pristine Co(0001), Si atom (in SiH3; bonded to 3 H, and to 3 Co of the surface) of reacted SiH4 (split into SiH3 (on Co) and H (on Co)), coverage 1.19 per nm²; PBEsol ΔSCF on r2SCAN+rVV10 geometries (remark: not checked against measurements; other products may be lower); Si 2p3/2 binding energy shift relative to Si bonded to 4 H in gas-phase SiH4, with the work function of the adsorbate-free surface added: -2.24 eV
Hf0.5Zr0.5O2 in the tetragonal P42/nmc phase with 6.25% germanium substitution on the cation sublattice, stress-free, one quasi-random Hf15Zr15Ge2O64 cell; r2SCAN+rVV10; effective coordination number of O: 3.0; mean O bond length: 2.097 Å
low-density a-InGaZnO4 (ρ = 5.24 g/cm³), O atom (neighbours Ga at 1.85 Å (which has 4 O), In at 2.06 Å (4 O), In at 2.10 Å (4 O); 2.82 Å from the defect) at an O vacancy holding one H (charge -1; as H on metal; the missing O was bonded to 1 In and 2 Zn; nearest metals In at 1.7 Å, Zn at 1.8 Å, Zn at 1.9 Å, Zn at 2.5 Å and Zn at 3.2 Å); r2SCAN ΔSCF (remark: not checked against measurements; a learned potential made the glass; metals trap two of the electrons, and in HSE06 such forms are almost never as stable as charge +1; without the cell's charged background, about 0.2 eV higher per unit of positive charge); E_B(O 1s) − ⟨E_B(O 1s, defect-free film)⟩: 0.29 eV
reaction RuCp2(g) + 1/2 Si2H6(g) → RuSi(s) + 2 CpH(g) + 1/2 H2(g); rev-vdW-DF2 (remark: this method missed its lab check, putting depositions too far uphill); electronic contribution to the reaction energy: -1.41 eV; reaction free energy ΔG(T = 200 °C, p_i = 1 bar for each gas): -2.10 eV; reaction free energy ΔG(T = 300 °C, p_i = 1 bar for each gas): -2.25 eV; reaction free energy ΔG(T = 400 °C, p_i = 1 bar for each gas): -2.40 eV
m-hafnia, Se substituting for O (SeO), on the O site with 4 Hf neighbours at a mean 2.20 Å, net spin 0 μB at charge +6 and 1 μB at charge +5, in a metastable form at charge +6; DD-r2SCAN (remark: it has rearranged away from the named sites; a lower electronic state was found; one charge is never the lowest (negative U); an unsure charge correction; the host also self-traps holes; such values missed their lab check); vertical absorption energy for exciting a valence band electron to the defect at charge +6: 4.20 eV
LaAg2Si2 [I4/mmm, #139], r2SCAN structure; r2SCAN + Boltzmann transport with a constant mean free path (remark: this method missed its lab check); 295 K Hall concentration (unsigned, from the mean Hall coefficient): 1.56 ×10²² cm⁻³; Hall mobility at 295 K divided by the mean free path in nm: 1.95 cm²/(V s)
amorphous InGaZnO_x (In/Ga/Zn molar ratio 1/4/1), Zn atom (neighbours O at 1.91, 1.98, 1.99 and 2.00 Å; nearest metal In at 2.99 Å; 2.2 Å from the defect) at an O vacancy (charge +1; the missing O was bonded to 2 Ga and 1 Zn; nearest metals Ga at 1.8 Å, Ga at 1.9 Å, Zn at 2.2 Å, Zn at 3.6 Å and Zn at 3.7 Å); r²SCAN (remark: a learned potential made the glass; this form is never the stable one in HSE06); N_s↑ − N_s↓ in the atom's PAW sphere: -0.002 electrons; p component of the local spin magnetization in the PAW sphere: -0.001 electrons; on-site d spin population (PAW sphere): 0.009 electrons
the reaction CH3C(C)C(CH2)CH2* + O* → CH3C(C)C(CH)CH2* + OH* on Ru(10-15); r2SCAN+rVV10//rev-vdW-DF2 (remark: the same calculation in rev-vdW-DF2 missed its lab check; a much lower path may exist); activation barrier with respect to the separately adsorbed reactants: 2.07 eV
(2×2) phase of fcc-site O on Ir(111) at 1/4 ML coverage, O atom (bonded to S, and to Ir of the surface; one of 2 alike) of intact adsorbed SO2, coverage 0.98 per nm²; RPBE ΔSCF on r2SCAN+rVV10 geometries (remark: a bond of the surface opens); O 1s binding energy (referenced to the Fermi level, calibrated to one measured line): 530.47 eV
beta-Ga2O3 [C2/m], S on O's site, on the 4i site with 3 Ga neighbours at a mean 1.91 Å; DD-RSH-CAM (remark: a further charge may be stable); max. stable charge state q: 6 e; lowest stable net charge: 0.00 e
rutile TiO2/HfO2 (001) superlattice, 1 and 3 cation planes in turn, stress-free, space group Cmmm, the ideal rutile cell's axes a ≤ b; DFT-LDA (remark: the same calculation in r2SCAN+rVV10 missed its lab check; undoped rutile TiO2 comes out much too soft); a-axis soft-mode frequency: 174 cm-1; soft-mode frequency (E ∥ b): 174 cm-1; soft-mode frequency (E ∥ c): 87 cm-1; soft-mode dielectric strength normalised to the sum over all polar phonons (E ∥ a): 0.39; fractional soft-mode contribution to ε_ion along b: 0.39; proportion of the ionic dielectric response along c arising from the soft phonon: 0.24
partially Br-substituted Si(110):H (one H per top Si atom, 9.6 H nm⁻² exchanged for Br), reaction H(surface) + HBr(g) → Br(surface) + H2(g), 1.25 nm² cell; rev-vdW-DF2//r2SCAN+rVV10 (remark: r2SCAN+rVV10 missed its lab check on metals; a rebuilt layer, which a real surface needn't reach); integral reaction energy at this coverage, averaged from zero coverage: -0.63 eV; average reaction energy from 7.2 per nm² to this coverage: -0.39 eV
native copper oxide modeled as Cu2O(100) with 5.6 bridging OH nm⁻², reaction O-H* + Ru(tmm)(CO)3 → O-Ru(CO)3(tmm·H)* (Ru(tmm)(CO)3 = tricarbonyl(trimethylenemethane)ruthenium) at a full inhibitor layer of bis(dimethylamino)dimethylsilane (bound by SiMe2(NMe2)2 + H* → SiC4H12N* + C2H7N; 1.4 per nm²), less one molecule per cell,, 1.43 nm² cell, gas at 10 Pa; transition-state theory on optB88-vdW//r2SCAN+rVV10 (remark: not checked against measurements; the product can fall back, so it assumes a further step that takes 1 s; with estimated vibrations); log10 of the net rate per site in s⁻¹ at 150 °C, ignoring competing reactions: -7.7; log10 of the net rate per site in s⁻¹ at 250 °C, ignoring competing reactions: -8.9; log10 of the net rate per site in s⁻¹ at 350 °C, ignoring competing reactions: -9.6
gas-phase reaction cyclo[CH2CHCHCH2CHCHCHCH] → cyclo[CHCHCHCHCHCHCHCH] + H2; PBE0-D3(BJ); abs(ν_imag) at the TS: 1020 cm-1; shortest C-H distance in the transition state (breaking bond): 1.636 Å; longest C-H distance in the transition state (breaking bond): 1.700 Å; H–H distance of the newly forming bond in the transition structure: 0.89 Å
O-site vacancy in 2:1 Ga:Zn amorphous oxide (cation atomic ratio), 168-atom sample no. 2, Fermi level at the conduction band minimum, against ½O2; HISS (remark: a learned potential made the glass; not checked against measurements); formation energy at the most stable site in charge state +2: 4.45 eV; formation energy at the most stable site in charge state 0: 3.34 eV
D022 VNi3, averaged over orientations, single crystal with fully diffuse surfaces; RPBE + a Boltzmann size-effect model (remark: not checked against measurements; its bulk resistivity comes from a calculation that missed its lab check); 295 K resistivity of a square nanowire, 5 nm × 5 nm cross-section: 40.6 μΩ·cm; 295 K resistivity of a square nanowire, 10 nm × 10 nm cross-section: 27.9 μΩ·cm; 295 K resistivity of a square nanowire, 20 nm × 20 nm cross-section: 21.6 μΩ·cm; 295 K resistivity of a square nanowire, 50 nm × 50 nm cross-section: 17.9 μΩ·cm